Simulation summary

Within HSE06, extra O atom at an interstitial site near the amorphous SiO2/amorphous InGaZnO4 interface (0.4 Å into the amorphous InGaZnO4 from interface 2, bonded to 1 O + 1 Si at charge +1, bonded to 1 Si + 1 Zn at charge -2) (remark: one site in one model; a metastable level; the defect moves or rebonds away from this site; not converged with the cell's size; this method missed its lab check; includes rebonding) is found to have an ε_vert(-1→-2) − E_VBM(a-InGaZnO4) of 3.17 eV, a Franck-Condon shift in the final state of the -1 → -2 charge transition of 1.75 eV, an ε_vert(-2→-1) − E_VBM(a-InGaZnO4) of 0.28 eV, a Franck-Condon shift in the final state of the -2 → -1 charge transition of 1.13 eV and a ΔQ between the relaxed geometries of charge states -1 and -2 of 11.0 amu^½ Å.

atomic F adsorbed on Ru(0001) precovered with 15.7 Si per nm² (1.02 nm² cell) was studied in rev-vdW-DF2 (remark: this method missed its lab check on clean surfaces; the layer is metastable), where its adsorption energy, with more negative values meaning stronger binding equals -4.97 eV and its change in E_ads with respect to the pristine surface (positive = less strongly bound) equals -0.69 eV.

Within harmonic transition-state theory on rev-vdW-DF2, the reaction AlH2* + CuCl* → AlH2Cl* + Cu* on Cu(111) (remark: this method missed its lab check on barriers; the saddle is only one stage's, and another may be higher; DFT didn't follow the whole path) is found to have a log10 of the reverse rate coefficient in s⁻¹ per surface site at 300 °C, for unit coverages of the reacting species of 10.0.

Within r2SCAN+rVV10//rev-vdW-DF2, CO2* dissociation to CO* + O* at the (211) surface of rhodium (remark: not checked against measurements; the slab's lower magnetic state isn't used) is found to have a ΔE of reaction with adsorbates at infinite separation of -0.47 eV.

Within PBEsol, the Mo_{i} defect in cobalt disilicide (CoSi2) [Fm-3m] (remark: not checked against measurements) is found to have a relative formation energy of Mo (most stable site = 0) under extreme Co-rich conditions, at which a native defect forms at no energy cost of 0.00 eV, a relative formation energy of Mo (most stable site = 0) under extreme Si-rich conditions, at which a native defect forms at no energy cost of 0.00 eV and a formation energy above that of the most favorable Mo site, for chemical potentials at the middle of their allowed range of 0.00 eV.

Within optB88-vdW//PBE0-D3(BJ), the gas-phase reaction Ru(CH2CHCH2)2(cod) → Ru(cod) + CH2CHCH2CH2CHCH2 (cod: 1,5-cyclooctadiene) (remark: the same calculation in ωB97M-V missed its lab check on main-group barriers; the saddle lies below the separated products) is found to have an activation enthalpy at 298 K (one step) of 232.4 kJ mol⁻¹.

Within r2SCAN+rVV10, SiCl4 adsorbate on NH2/NH-terminated β-Si3N4(0001) (6.0 NH2 nm⁻², 6.0 NH nm⁻²) (associative (non-dissociative) adsorption at 0.67 nm⁻²) is found to have a minimum Si-N distance between adsorbate Si and surface N of 1.84 Å, a shortest H···Cl hydrogen-bond distance (surface N-H donor) of 2.40 Å and a largest Si-Cl bond length change upon adsorption of 0.204 Å.

GaN (wurtzite), Gd content 8.33% of cation sites ((0001) film, -3% epitaxial strain, one Ga44Gd4N48 SQS supercell, single-domain state) was studied in LDA (remark: not checked against measurements), where its second-order elastic constant C11 equals 356 GPa, its second-order elastic constant C12 equals 173 GPa, its second-order elastic constant C13 equals 129 GPa, its second-order elastic constant C33 equals 397 GPa and its second-order elastic constant C44 equals 74 GPa.

The alternating A- and B-type close-packed steps on the (0001) surface of cobalt (Co) [P63/mmc] (average of the two alternating single-layer steps on the unreconstructed stepped (01-16) surface with 6.4 Å wide terraces) was studied in PBEsol (remark: such dipoles came out smaller than the few measured ones), where its step dipole moment per repeat unit (positive when it reduces the work function) equals 0.190 D.

Within r2SCAN+rVV10, Ta on Mo's site beside an adatom of H in free-standing monolayer 2H-MoSe2 is found to have a stable charge state at midgap Fermi level of 0.00 e.

Within r2SCAN on HSE06 geometries, Si on Ga's site next to a vacancy of Ga in wurtzite GaN [P63mc] (charge +1, spin 3/2, about C1 symmetry, nucleus: Ga with 4 N at 1.93 to 1.94 Å, 1.93 Å from the atom with the most spin) (remark: a state with opposed spins is lower; the ground state is unsure) is found to have a ⁶⁹Ga quadrupolar coupling constant CQ of 9.70 MHz and a N↑ − N↓ in the atom's Voronoi cell of -0.005 electrons.

the reactant complex of the gas-phase reaction CH3C(O)OH + Si(O)(OSiH3)2 → Si(OH)(OSiH3)2(OC(O)(CH3)) (singlet; second reactant: a molecular model of a silanone, which is an Si=O; surface modeled: silica) was studied in PBE0-D3(BJ)//ωB97X-D3(BJ) (remark: not checked against measurements), where its H(298 K) − ΣH(free reactants, 298 K) equals -129.2 kJ mol⁻¹.

Within PBEsol with spin–orbit coupling + Landauer transport, the (50-52) twin boundary in WC-type WC (remark: the same calculation in r2SCAN missed its lab check on pure metals' clean boundaries) is found to have a specific resistance (resistance × area) of 9.99 fΩ m², a mean electron reflection probability of 73.4 % and a Landauer conductance per unit cross-sectional area of 0.07350 ×10¹⁵ S/m².

Within BEEF-vdW on rescaled rev-vdW-DF2 geometries, inward hopping of H at the Ir (100) facet (H at 1.7 at./nm², from its strongest binding site on the surface to its strongest within 2.15 Å below it) (remark: the real surface reconstructs, unlike this one; not fully relaxed) is found to have an overall activation energy (no ZPE) of 1.90 eV.

The Cr_{Al} defect in aluminum (Al) [Fm-3m] was studied in PBEsol, where its solute local moment equals 1.6 μB and its ΔM_tot (defective minus pristine cell) equals 1.7 μB.

A Hf atom (bonded to 3 N and 5 C) of intact adsorbed HfCp(NMe2)3 on OH-terminated m-HfO2(-111) (terminal OH: 2.3 nm⁻², bridging OH: 2.3 nm⁻²) (coverage 0.76 × 10¹⁴ cm⁻²) was studied in r2SCAN+rVV10, where its shortest Hf-N bond distance equals 2.05 Å, its max. Hf-N bond distance equals 2.19 Å, its shortest Hf-C bond distance equals 2.52 Å, its max. Hf-C bond distance equals 2.54 Å and its Δz above the uppermost heavy atom of the adsorbate-free surface equals 2.6 Å.